DFT results

formula  space group  case  method  remark  result
ZnCoSb  F-43m, cubic  -  MS-PBEl  -  density of states within about 0.4 eV of the Fermi level 0.720 states/eV per atom
ordered LuSe0.25S0.75  Pm-3m, cubic  -  hybrid DFT (HSE06)  -  density of states within about 0.4 eV of the Fermi level 0.342 states/eV per atom; shear modulus (Hill average) 38.79 GPa; Young's modulus (Hill average) 103.4 GPa; energy of mixing from LuS and LuSe in the Fm-3m structure 22.07 meV/atom; Poisson's ratio (Hill average) 0.333; longitudinal speed of sound in a polycrystal 4.148 km/s
ScSbSeTe2  C2/m, monoclinic  neutral tellurium vacancy (next to 3 Sb), 30-atom cell  HSE06+D3(BJ)  -  density of states within about 0.4 eV of the Fermi level 0.145 states/eV per atom
PtYAs  P63/mmc, hexagonal  -  r2SCAN+SOC  -  density of states within about 0.4 eV of the Fermi level 0.252 states/eV per atom
Ru6NbTa2Ti3  I4/mmm, tetragonal  neutral antisite niobium on the tantalum sublattice, 24-atom cell  hybrid DFT (HSE06)  -  density of states within about 0.4 eV of the Fermi level 0.705 states/eV per atom
NbHfCN  P3m1, trigonal  molybdenum atom occupying a hafnium lattice site (next to 6 N), 25% Mo  SOGGA  -  density of states within about 0.4 eV of the Fermi level 0.391 states/eV per atom
BaSi2 (barium silicide)  Cmmm, orthorhombic  -  SOGGA  -  density of states within about 0.4 eV of the Fermi level 0.516 states/eV per atom
Pt3Sn2S3Se7  P3m1, trigonal  indium atom occupying a tin lattice site (next to 6 Se), 1 in 6  r2SCAN+rVV10  -  density of states within about 0.4 eV of the Fermi level 0.178 states/eV per atom
ordered V3W0.5Mo0.5  P4/mmm, tetragonal  -  TM  -  density of states within about 0.4 eV of the Fermi level 1.398 states/eV per atom
Zr2NbCN2  P-3m1  Si substituting for C, 25% Si  DFT (LDA)  -  density of states within about 0.4 eV of the Fermi level 0.349 states/eV per atom
AuCu4Si  C2/m  neutral Cu-on-Au antisite, 24-atom cell  MS-B86bl  doubtful  density of states within about 0.4 eV of the Fermi level 0.345 states/eV per atom
CuCoRuTi3  P4mm, tetragonal  -  DFT (PBEsol)  -  density of states within about 0.4 eV of the Fermi level 0.931 states/eV per atom
RhHfSi  Pnma, orthorhombic  neutral rhodium vacancy, 24-atom cell  hybrid DFT (HSE06)  -  density of states within about 0.4 eV of the Fermi level 0.472 states/eV per atom
Al2CuNiIr2Zr2  P-4m2, tetragonal  -  DFT (PBEsol)  -  density of states within about 0.4 eV of the Fermi level 0.635 states/eV per atom
TaRhSi  Pnma  Ag substituting for Rh, 12.5% Ag  SOGGA11  -  density of states within about 0.4 eV of the Fermi level 0.398 states/eV per atom
NbTaCAs  P-3m1, trigonal  silicon atom occupying an arsenic lattice site, 1 in 8  rMS-RPBEl  -  density of states within about 0.4 eV of the Fermi level 0.317 states/eV per atom
ordered Si0.5Ge0.125Sn0.375  P3m1, trigonal  indium atom occupying a tin lattice site (site 1 of 3), 8.33% In  MS2  -  density of states within about 0.4 eV of the Fermi level 0.125 states/eV per atom
InAuY  P31m, trigonal  neutral antisite indium on the yttrium sublattice, 27-atom cell  DFT (LDA)  -  density of states within about 0.4 eV of the Fermi level 0.446 states/eV per atom
Cu6AlLi  P4/mmm, tetragonal  -  WC  -  density of states within about 0.4 eV of the Fermi level 0.296 states/eV per atom
Au3Cu2Ge  P4/mmm  -  HISS  -  density of states within about 0.4 eV of the Fermi level 0.266 states/eV per atom
AlMg5Ca6  C2/m, monoclinic  manganese atom occupying a magnesium lattice site (site 1 of 3), 1 in 10  PBEsol+SOC  -  density of states within about 0.4 eV of the Fermi level 0.816 states/eV per atom; net spin moment of the cell 4.095 μB; largest spin moment on one atom 4.003 μB; largest orbital moment on one atom, in size 0.021 μB
AuNb4SiC2  P-6m2, hexagonal  -  AM05  -  density of states within about 0.4 eV of the Fermi level 0.499 states/eV per atom
TaNbMoRh  F-43m  -  hybrid DFT (HSE06)  -  density of states within about 0.4 eV of the Fermi level 0.732 states/eV per atom
ordered Hf0.5Zr0.5Ga3  P4/mmm, tetragonal  -  HSE12s  -  density of states within about 0.4 eV of the Fermi level 0.343 states/eV per atom
Ni5YB2  Immm, orthorhombic  hafnium atom occupying an yttrium lattice site, 1 in 4  r2SCAN+SOC  -  density of states within about 0.4 eV of the Fermi level 0.505 states/eV per atom
AlAg3Au12  P4/mmm, tetragonal  mercury atom occupying a gold lattice site (site 2 of 5), 1 in 24  r2SCAN+D3(BJ)  -  density of states within about 0.4 eV of the Fermi level 0.277 states/eV per atom
D88 pentatitanium trisilicide  -  cadmium atom occupying a titanium lattice site (15-fold site), 1 in 20  BLYP  -  density of states within about 0.4 eV of the Fermi level 0.741 states/eV per atom
Ga4CoCa  Pmma, orthorhombic  -  DFT (LDA)  -  density of states within about 0.4 eV of the Fermi level 0.348 states/eV per atom
W6P5N  P-62m  -  DFT (r2SCAN)  -  density of states within about 0.4 eV of the Fermi level 0.430 states/eV per atom; energy of mixing from WN and WP in the P-6m2 structure 115.8 meV/atom
AlB2 (aluminium diboride)  P6/mmm, hexagonal  zinc atom occupying an aluminum lattice site, 1 in 8  DFT (r2SCAN)  -  density of states within about 0.4 eV of the Fermi level 0.118 states/eV per atom
L12 Pt3Ti  Pm-3m, cubic  niobium atom occupying a titanium lattice site, 1 in 8  hybrid DFT (HSE06)  -  density of states within about 0.4 eV of the Fermi level 0.515 states/eV per atom
In12MgCa3  P4/mmm, tetragonal  neutral interstitial calcium, 32-atom cell  hybrid DFT (HSE06)  -  density of states within about 0.4 eV of the Fermi level 0.394 states/eV per atom